Simulation summary

| crystal | symmetry | system | theory | remark | result | observed |
|---|---|---|---|---|---|---|
| Sb2Se3 (antimony(III) selenide) | P21/m | hole transport | HSE06 + SOC | - | maximum power factor divided by relaxation time at 300 K 6.0 ×10¹⁰ W/(m K² s); maximum power factor divided by relaxation time at 600 K 14 ×10¹⁰ W/(m K² s); maximum power factor divided by relaxation time at 900 K 24 ×10¹⁰ W/(m K² s) | - |
| Ba5TaN4F2 | Amm2 | - | r2SCAN shifted to the HSE06 gap | - | refractive index n (λ → ∞) 2.50; high-frequency dielectric constant 6.26; refractive index n (λ = 589 nm) 2.17; long-wavelength birefringence 0.151; birefringence (λ = 589 nm) 0.396; direct-transition absorption onset at α = 1 × 10⁴ cm⁻¹ 1.17 eV | - |
| hexagonal Y2O2S | P-3m1 | Gd on Y's site | r2SCAN with HSE06 band edges | - | unpaired electron count excluding 4f shells at charge 0 0.00; unpaired electron count excluding 4f shells at charge -1 1 | - |
| tetragonal silver indium diselenide | - | cell and ions relaxed in r2SCAN+rVV10 | G₀W₀@r2SCAN, plus r2SCAN's shift by spin-orbit coupling | - | calculated band-gap energy 1.05 eV | band gap 1.24 eV (chalcopyrite, direct) |
| CoSb3(110) [Im-3] on top of CdZnTe2(100) [P-4m2] [zincblende (110)] | - | - | r2SCAN+rVV10 | - | ideal work of separation 0.54 J/m²; potential step due to the interface dipole 0.08 eV | - |
| Cu2HfTe3 | C2/m | - | r2SCAN + SOC | The undoped crystal's own electrons and holes change the coefficient by 10 μV/K or more up to 10¹⁹ per cm³ at 300 K, up to 10¹⁹ at 600 K and up to 10²⁰ at 900 K, and the second set's often at heavier doping and lower temperature too. Those values, of which some even have their sign reversed, hang on the gap, and on giving electrons and holes the same relaxation time. r2SCAN usually makes a gap too narrow. HSE06 gives these bands a gap of 0.41 eV | thermopower S (undoped, T = 900 K) -7 μV K⁻¹ | - |
| CuCl(110) [F-43m]/SiGe(110) [F-43m] junction | - | - | r2SCAN+rVV10 with HSE06 band edges | this method missed its lab check | conduction band discontinuity ΔE_c (positive if higher in CuCl) -0.96 eV | - |
| ordered Sr0.5Ca0.5CuF4 | I-4 | - | r2SCAN | - | √⟨u_c²⟩ of F at 298 K 0.144 Å; rms thermal displacement of F atoms normal to the c axis at 298 K 0.130 Å | - |